Calculated properties

MgBr2 on MoTe2 by r2SCAN+rVV10 with HSE06 band edges (remark: this method failed a lab check: barrier for holes) -> valence-band offset (MoTe2 minus MgBr2) 3.03 eV
vertical PbO/phosphorene heterostructure of monolayers by r2SCAN+rVV10 with HSE06 band edges (remark: this method failed a lab check: barrier for holes) -> valence-band offset (phosphorene minus PbO) 0.195 eV
vertical PbO/PtSe2 heterostructure of monolayers by r2SCAN+rVV10 with HSE06 band edges (remark: this method failed a lab check: barrier for holes) -> valence-band offset (PtSe2 minus PbO) -0.103 eV
Mo0.75W0.25Te2 on MgAl2Se4 by r2SCAN+rVV10 with HSE06 band edges (remark: this method failed a lab check: barrier for holes) -> valence-band offset (MgAl2Se4 minus Mo0.75W0.25Te2) -0.420 eV
InSe on PtSeS by r2SCAN+rVV10 with HSE06 band edges (remark: this method failed a lab check: barrier for holes) -> valence-band offset (PtSeS minus InSe) -0.305 eV
Ca(OH)2 on PbI2 by r2SCAN+rVV10 with HSE06 band edges (remark: this method failed a lab check: barrier for holes) -> valence-band offset (PbI2 minus Ca(OH)2) -0.684 eV
PbI2 on CdI2 by r2SCAN+rVV10 with HSE06 band edges (remark: this method failed a lab check: barrier for holes) -> valence-band offset (CdI2 minus PbI2) 0.126 eV
vertical WSi2N4/MoS2 heterostructure of monolayers by r2SCAN+rVV10 with HSE06 band edges (remark: this method failed a lab check: barrier for holes) -> valence-band offset (MoS2 minus WSi2N4) -0.534 eV